Simulation summary

According to PBEsol, HfTi₃CN (Amm2) has a DOS near E_F (about ±0.4 eV) of 0.569 states/eV per atom.

According to HSE06, Pb₂GeSi₉C₁₂ (P3m1) (remark: doubtful: it includes the strain energy of another functional's geometry) has a ΔH_mix relative to PbSi₃C₄ (P4̄3m) and GeSi₃C₄ (P4̄3m) of 6.366 meV atom⁻¹.

At the revTPSS level, a sheet of MgSn5O6 (Pm) (2 layers) shows a theoretical minimum direct band gap of 1.749 eV.

According to LDA, the (010) surface of Pd2SiGe (Pmc21) (6.2 Å film) (remark: doubtful) has a vacuum work function of 4.60 eV.

At the PBEsol level, Ba₂Bi₂O₂Se₃ (C2/m) shows a formation enthalpy of -1.54 eV atom⁻¹.

According to PBEsol, a neutral vacancy on the K sublattice (V_K) in KH₂OBr₃ (Pc) (28-atom cell) has a total magnetization of the cell of 1 μB and a largest local magnetic moment (spin contribution) of 0.126 μB.

At the PBEsol level, a neutral vacancy on the Si sublattice (V_Si) (site 3 of 4) in HfTiSi₄ (Amm2) (30-atom cell) shows a DOS near E_F (about ±0.4 eV) of 0.294 states/eV per atom.

At the MACE-MPA-0 (machine-learned potential) level, the α-cesium fluorosulfinate(010) surface (6.3 Å film) shows a surface energy γ of 0.18 J/m2.

According to r²SCAN+rVV10, an ultrathin sheet of GeCrTe₃ (R3̄) (2 layers) has a CBM depth below vacuum of 4.59 eV.

According to r2SCAN, a neutral vacancy on the Si sublattice (V_Si) (site 2 of 5) in Co₃Ni₂Si₁₀ (C2/m) (45-atom cell, from the pure elements) has a defect formation enthalpy ΔH_f of 2.14 eV.

At the PBEsol level, an ultrathin sheet of TiPtS₃Te (remark: doubtful) shows a vacuum work function of 4.44 eV.

According to PBEsol, the dititanium carbide(001) surface (Fd3̄m) (8.6 Å film) has a surface energy γ of 2.15 J/m2.